First-principles data

At the r2SCAN meta-GGA level, monoclinic Ra₂GeF₈ (space group C2/m) shows an electron DOS effective mass of 0.50 m0, a conduction band effective density of states N_c at room temperature of 8.9e+18 per cm³, a spacing of the two lowest CBs of 1.99 eV, an effective mass of a hole (m*_h) of 7.2 m0, a hole density-of-states effective mass of 18 m0 and a N_v at room temperature of 1.9e+21 per cm³.

At the r2SCAN+rVV10 level, rhombohedral CsGdPo₂ (space group R3̄m) shows a Bader partial charge averaged over Cs sites of 0.73 e, a Bader partial charge averaged over Gd sites of 1.71 e and a Bader partial charge averaged over Po sites of -1.22 e.

At the r2SCAN meta-GGA level, orthorhombic intermetallic HfZrZn₂Ga (space group Amm2) shows a real permittivity ε′ at 633 nm of 3.5 and an imaginary permittivity ε″ at 633 nm of 20.

At the r2SCAN meta-GGA level, Ag2(NO3)Cl (space group Pnma) shows a ΔH_f of -0.4 eV per atom.